[HISS + transition-state theory with r2SCAN prefactors] oxygen vacancy in amorphous mixed In–Zn oxide, metal ratio In:Zn = 1:3, number of atoms: 153, sample index: 1 (remark: a learned potential made the glass; not checked against measurements; corrected for the glass's own relaxation): log10 of the defect diffusivity in cm²/s, charge +2, 100 °C = -22.9, log10 of the defect diffusivity in cm²/s, charge +2, 200 °C = -18.3, log10 of the defect diffusivity in cm²/s, charge +2, 300 °C = -15.3, log10 of the defect diffusivity in cm²/s, charge +2, 400 °C = -13.2
[HSE06 (relaxed in HSE06) + transition-state theory with r2SCAN prefactors] H interstitial in 5:1:6 (In:Ga:Zn) amorphous In-Ga-Zn oxide, number of atoms: 162, sample index: 6 (remark: a learned potential made the glass; the activation energy is too high, to judge by measurements): log10 of the defect diffusivity in cm²/s, charge +1, 100 °C = -13.8, log10 of the defect diffusivity in cm²/s, charge +1, 200 °C = -11.3, log10 of the defect diffusivity in cm²/s, charge +1, 300 °C = -9.7, log10 of the defect diffusivity in cm²/s, charge +1, 400 °C = -8.6
[DD-PBE0 + transition-state theory with r2SCAN prefactors] interstitial H in amorphous In-Hf-Zn oxide (In:Hf:Zn = 3:1:2), mean over samples (remark: a learned potential made the glass; the activation energy is too high, to judge by measurements on In-Ga-Zn oxides): log10 of the defect diffusivity in cm²/s, charge +1, 100 °C = -18.8, log10 of the defect diffusivity in cm²/s, charge +1, 200 °C = -15.1, log10 of the defect diffusivity in cm²/s, charge +1, 300 °C = -12.7, log10 of the defect diffusivity in cm²/s, charge +1, 400 °C = -11.1
[r2SCAN + transition-state theory] H interstitial in 4:1:1 (In:Ga:Sn) amorphous In-Ga-Sn oxide, mean over samples (remark: a learned potential made the glass; the activation energy is too high, to judge by measurements on In-Ga-Zn oxides): log10 of the defect diffusivity in cm²/s, charge +1, 100 °C = -19.0, log10 of the defect diffusivity in cm²/s, charge +1, 200 °C = -15.4, log10 of the defect diffusivity in cm²/s, charge +1, 300 °C = -13.0, log10 of the defect diffusivity in cm²/s, charge +1, 400 °C = -11.3
[r2SCAN + transition-state theory] H interstitial in amorphous Ga-Zn-O (Ga:Zn = 2:1), number of atoms: 168, sample index: 8 (remark: a learned potential made the glass; the activation energy is too high, to judge by measurements): common logarithm of the defect's effective diffusion coefficient in cm² s⁻¹, 100 °C, EF = EC, trapping at charge -1 included = -17.4, common logarithm of the defect's effective diffusion coefficient in cm² s⁻¹, 200 °C, EF = EC, trapping at charge -1 included = -14.0, common logarithm of the defect's effective diffusion coefficient in cm² s⁻¹, 300 °C, EF = EC, trapping at charge -1 included = -11.8, common logarithm of the defect's effective diffusion coefficient in cm² s⁻¹, 400 °C, EF = EC, trapping at charge -1 included = -10.3
[HSE06 + transition-state theory with r2SCAN prefactors] H at an interstitial site in a-Ga2O3, number of atoms: 180, sample index: 4 (remark: a learned potential made the glass; the activation energy is too high, to judge by measurements): log10 of the defect diffusivity in cm²/s, charge +1, 100 °C = -16.6, log10 of the defect diffusivity in cm²/s, charge +1, 200 °C = -13.5, log10 of the defect diffusivity in cm²/s, charge +1, 300 °C = -11.5
[HSE06 + transition-state theory with r2SCAN prefactors] O vacancy in a-InGaZnO4 (quench rate 270 K/ps), number of atoms: 168, sample index: 8 (remark: a learned potential made the glass; not checked against measurements; corrected for the glass's own relaxation): common logarithm of the defect's effective diffusion coefficient in cm² s⁻¹, 100 °C, EF = EC, trapping at charge 0 included = -17.6, common logarithm of the defect's effective diffusion coefficient in cm² s⁻¹, 200 °C, EF = EC, trapping at charge 0 included = -14.2, common logarithm of the defect's effective diffusion coefficient in cm² s⁻¹, 300 °C, EF = EC, trapping at charge 0 included = -12.0, common logarithm of the defect's effective diffusion coefficient in cm² s⁻¹, 400 °C, EF = EC, trapping at charge 0 included = -10.5
[DD-PBE0 + transition-state theory with r2SCAN prefactors] H interstitial in amorphous Ga-Zn-O (Ga:Zn = 1:2), number of atoms: 156, sample index: 6 (remark: a learned potential made the glass; the activation energy is too high, to judge by measurements): common logarithm of the defect's effective diffusion coefficient in cm² s⁻¹, 100 °C, EF = EC, trapping at charge -1 included = -25.8, common logarithm of the defect's effective diffusion coefficient in cm² s⁻¹, 200 °C, EF = EC, trapping at charge -1 included = -20.6, common logarithm of the defect's effective diffusion coefficient in cm² s⁻¹, 300 °C, EF = EC, trapping at charge -1 included = -17.2, common logarithm of the defect's effective diffusion coefficient in cm² s⁻¹, 400 °C, EF = EC, trapping at charge -1 included = -14.8
[DD-PBE0 + transition-state theory with r2SCAN prefactors] interstitial H in amorphous In-Ga-Zn oxide (In:Ga:Zn = 1:2:1), 171-atom sample no. 5 (remark: a learned potential made the glass; the activation energy is too high, to judge by measurements; the highest saddle's energy is only estimated): log10 of the defect diffusivity in cm²/s, charge +1, 100 °C = -16.5, log10 of the defect diffusivity in cm²/s, charge +1, 200 °C = -13.3, log10 of the defect diffusivity in cm²/s, charge +1, 400 °C = -9.8
[HSE06 + transition-state theory with r2SCAN prefactors] V_O in amorphous In-Ga-Zn-O (In:Ga:Zn = 2:1:2 at. ratio), number of atoms: 161, sample index: 1 (remark: a learned potential made the glass; not checked against measurements; corrected for the glass's own relaxation): log10 of the defect diffusivity in cm²/s, charge +2, 100 °C = -20.8, log10 of the defect diffusivity in cm²/s, charge +2, 200 °C = -16.3, log10 of the defect diffusivity in cm²/s, charge +2, 300 °C = -13.5
[HISS + transition-state theory with r2SCAN prefactors] H interstitial in amorphous In-Si-O (In:Si = 5:1), number of atoms: 155, sample index: 3 (remark: a learned potential made the glass; the activation energy is too high, to judge by measurements on In-Ga-Zn oxides): log10 of the defect diffusivity in cm²/s, charge +1, 100 °C = -21.7, log10 of the defect diffusivity in cm²/s, charge +1, 200 °C = -17.5, log10 of the defect diffusivity in cm²/s, charge +1, 300 °C = -14.7, log10 of the defect diffusivity in cm²/s, charge +1, 400 °C = -12.7
[r2SCAN + transition-state theory] interstitial H in amorphous In-Mg oxide (In:Mg = 5:1), 145-atom sample no. 2 (remark: a learned potential made the glass; the activation energy is too high, to judge by measurements on In-Ga-Zn oxides): log10 of the defect diffusivity in cm²/s, charge +1, 100 °C = -20.8, log10 of the defect diffusivity in cm²/s, charge +1, 200 °C = -16.6, log10 of the defect diffusivity in cm²/s, charge +1, 300 °C = -13.9, log10 of the defect diffusivity in cm²/s, charge +1, 400 °C = -11.9